When 3-hexyne adsorbed on amorphous SiO2 with 4.1 OH per nm² (coverage 0.69 per nm², intact) is calculated with r²SCAN+rVV10 (remark: one small patch, and a learned potential made the glass; the surface is metastable, as it has a lower form), the adsorbate charge state from Bader charge analysis (net charge, electron gain negative) is 0.08 e and the vacuum-level change caused by the adsorbate is -0.22 eV.
When Al(C2H5)3F* + TaF4* → Al(C2H5)2F* + Ta(C2H5)F4* on Al3Ta(110) (Al termination) is calculated with optB88-vdW//rev-vdW-DF2 (remark: this method puts whole depositions too far uphill), the ΔE of reaction with adsorbates at infinite separation is -0.23 eV.
We ran r²SCAN-D4//ωB97X-D3(BJ) on the dissociative attachment process e + AsCl2Br → Cl + AsClBr⁻ in the gas phase (remark: not checked against measurements; a ground state's spin is unsure) and found that its 0 K thermochemical threshold energy is 1.46 eV.
We ran ωB97M-V//ωB97X-D3(BJ) on gaseous Sb(NH2)⁻ (anion of: amidoantimony) and found that its lowest-energy spin multiplicity is 2.
We ran PBE0-D3(BJ)//ωB97X-D3(BJ) on the gas-phase dissociative electron attachment e⁻ + HNEtMe → C2H5 + NHMe⁻ (parent molecule: ethylmethylamine) (remark: not checked against measurements) and found that its 0 K thermochemical threshold energy is 3.04 eV.
We ran HSE06 on r²SCAN geometries on the 3-layer microtwin on (111) in cadmium telluride in F-43m, #216 (both faces together, repeated every 57 Å) (remark: not checked against measurements; a shift away from the gap comes only from the repetition) and found that its theoretical band gap reduction is -0.005 eV, its VBM shift relative to the perfect crystal is 0.002 eV and its conduction band offset relative to the perfect crystal (positive upward) is 0.006 eV.
We ran r2SCAN on boron displaced off-center from the iridium lattice site in iridium in Fm-3m, #225 (remark: not checked against measurements) and found that its formation energy relative to the most stable B site is 0.44 eV.
When the gas-phase reaction NiCl2(C2H4) → NiCl2 + C2H4 is calculated with r²SCAN-D4//PBE0-D3(BJ) (remark: this method missed its lab check), the bond-breaking enthalpy at 298 K is 66.3 kJ/mol.
When In-substituted wurtzite GaN (16.7% cation-site substitution) ((0001) film at -2% biaxial strain, one quasi-random Ga40In8N48 cell) is calculated with r2SCAN (remark: not checked against measurements), the thickness-extensional coupling factor squared, k_t² is 0.9 %.
We ran ωB97M-V/SMD//B3LYP-D4 on the first TS on the Ge–O cleavage pathway for attack of HF together with H3O⁺ on the GeO2 model cluster GeCl(OH)2-OGeH3 in water (3 further explicit waters, etchant at 1 mol/L, its parts already together, associative path; at this point: Ge-F forms and H transfer) and found that its Ge(central)–O(leaving) Wiberg index is 0.77, its IAO charge on the central Ge atom is 1.61 e, its q_IAO(leaving O) is -0.90 e and its Wiberg bond order (WBO) of the forming germanium–fluorine bond is 0.15.
When an O atom (bonded to 2 In and 1 Ga; to 3 In and 1 Ga without the defect; 2.02 Å from the defect) at interstitial H (charge -1; as a hydroxyl; nearest metals In at 2.5 Å, In at 2.7 Å, In at 2.7 Å, In at 2.7 Å and In at 2.8 Å) in amorphous InGaO_x (In/Ga = 3/1) is calculated with LAK on r²SCAN geometries (remark: such values missed their lab check; a learned potential made the glass; it may ionize in a larger cell; metals trap two of the electrons, and in HSE06 such forms are almost never as stable as charge +1), the electric quadrupole coupling constant C_Q of the O-17 nucleus is 3.79 MHz.
We ran transition-state theory on rev-vdW-DF2//r²SCAN+rVV10 on HfCl4 adsorbed on a full inhibitor layer of acetic acid (bound by AcOH → C2H3O2* + H*; 3.2 per nm²) on clean (001) surface of C54-type TiSi2 (1.57 nm² cell) (remark: not checked against measurements; the slab has a lower form; with estimated vibrations) and found that its Arrhenius parameter Ea of molecular desorption at 250 °C is 1.37 eV, its log10[k_des,mol (s⁻¹)] at 150 °C is 1.3, its log10[k_des,mol (s⁻¹)] at 250 °C is 4.4 and its log10[k_des,mol (s⁻¹)] at 350 °C is 6.6.
When hydrogen in an interstitial position (H_i) in zinc-blende cadmium(II) sulfide in F-43m, #216 is calculated with HSE06, the dNN(H–S) at q = +1 is 1.33 Å.
We ran r²SCAN + a Boltzmann size-effect model on TiAl3-type HfGa3 ((110) top surface, current along [1-11], single crystal with fully diffuse surfaces) (remark: not checked against measurements; its bulk resistivity comes from a calculation that missed its lab check) and found that its 295 K resistivity of a square nanowire, 5 nm × 5 nm cross-section is 43.5 μΩ-cm, its 295 K resistivity of a square nanowire, 10 nm × 10 nm cross-section is 27.5 μΩ-cm and its 295 K resistivity of a square nanowire, 20 nm × 20 nm cross-section is 19.4 μΩ-cm.
When a surface Ru atom (bonded to 6 Al and 4 Ru, and to C of the adsorbate; 0.1 Å above the adsorbate-free surface's top heavy atom) beside intact adsorbed CF3 on bare RuAl(110) surface (coverage 1.00 per nm²) is calculated with PBEsol ΔSCF on r²SCAN+rVV10 geometries (remark: its lab check passed, but had no case like this; at best metastable, as a reacted form is lower), the XPS chemical shift of Ru 3d5/2 from the substrate component is 0.30 eV.
We ran HSE06 on O_i point defect near the interface of a-Al2O3 on a-InGaZnO4 (3.9 Å into the amorphous InGaZnO4 from interface 1, bonded to 1 Ga + 2 O at charge +2, bonded to 1 Ga + 2 In at charge -2) (remark: one site in one model; a metastable level; the glass itself may hold the carrier; this method missed its lab check; includes rebonding) and found that its mass-weighted distortion ΔQ (0/-1) is 8.5 amu^½ Å.
When a Ti atom (bonded to 1 F at 1.92 Å and 5 N at 2.08 to 2.17 Å; bonded to the added F; in the electrode's outer plane) at F on O's site (1.9 Å into the amorphous HfO2 from the electrode's outer plane) in a stack of amorphous HfO2 film with TiN(001) top and bottom electrodes and 5.2 × 10¹⁴ cm⁻² of extra oxygen is calculated with LAK ΔSCF on r²SCAN geometries (remark: atoms' shifts narrowly missed their lab check; one small model of the interface; the stack has a lower, rebuilt form), the Ti 2p3/2 core-electron binding energy (CEBE) from the Fermi level, with one-line calibration to experiment is 455.89 eV and the Ti 2p XPS chemical shift from the mean line of the electrode interior in the defect-free stack is 0.96 eV.
We ran transition-state theory on r²SCAN+rVV10 on the etch step *WI + *I → WI2(g) (the W is an adatom, and takes I from the terrace) on W(110) with its terrace covered by 3.5 I per nm² (1.13 nm² cell) (remark: not checked against measurements; another form of the site takes a further ligand with no barrier; the products lie above the transition state) and found that its log10 of the barrier-crossing rate constant in s⁻¹ at 25 °C is 9.1, its log10 of the barrier-crossing rate constant in s⁻¹ at 250 °C is 10.6 and its log10 of the barrier-crossing rate constant in s⁻¹ at 600 °C is 11.4.
When an O vacancy near the interface of amorphous Al2O3 on the (001) surface of bixbyite In2O3 (2.4 Å into the bixbyite In2O3 from interface 1, total charge +1, reaction: H in the O vacancy → the vacancy + H on a nearby anion) is calculated with HSE06 (remark: one path at one site in one model; not checked against measurements), the forward reaction barrier is 1.71 eV.
When the body-centred cubic Mo(110) / O / body-centred cubic Mo(110) stack with O at 7.1 × 10¹⁴ cm⁻² (listed from the bottom up, close-packed rows parallel) is calculated with r²SCAN + Landauer transport (remark: this method missed its lab check on sharp joins of pure metals; an idealized interface; a lower structure may exist), the resistance-area product is 0.956 fΩ m², the mean electron reflectivity is 52.5 % and the Landauer conductance per unit area is 0.5496 ×10¹⁵ S/m².
We ran r²SCAN+rVV10 on one Sc atom on a free-standing pristine WS2 monolayer with the trigonal prismatic 1H structure (at the transition state for passing through) and found that its distance from the sheet's mid-plane is 0.47 Å, its QTAIM charge of Sc is 1.50 e, its site-projected moment of Sc (Hirshfeld scheme) is 0.23 μB, its total magnetic moment is 1 μB, its r_min(Sc–S) is 2.28 Å and its r_min(Sc–W) is 2.43 Å.
We ran rev-vdW-DF2 on r²SCAN+rVV10 geometries on one yttrium atom on an unsupported 1T-phase SnS2 monolayer with one sulfur vacancy on the upper side (remark: the same calculation in r2SCAN+rVV10 missed its lab check) and found that its E_bind at the most favourable binding site, free-atom reference, positive when bound is 7.90 eV, its transition-state energy for penetration relative to the free atom is -5.52 eV, its energy relative to an adatom on the pristine sheet at its deepest site is -1.88 eV and its energy of the penetration transition state referenced to the adatom on the pristine sheet is 0.50 eV.
We ran r2SCAN on the Σ9 (771)/(-5-57)[1-10] asymmetric tilt grain boundary in diamond-cubic Si (remark: from thin grains and few k-points, so it can be tenths of an eV off; the two grains' band edges are offset, which narrows the gap; a lower structure may exist; may depend on the cell's size) and found that its highest occupied level relative to the bulk valence band maximum is -0.09 eV and its lowest unoccupied level relative to the bulk conduction band minimum is 0.03 eV.
When gaseous (SiF3)2O (name: hexafluorodisiloxane) is calculated with binary-encounter-Bethe (BEB) theory on Hartree-Fock orbitals with an ωB97M-V threshold (remark: not checked against measurements), the electron energy at which the ionization cross section peaks is 122 eV.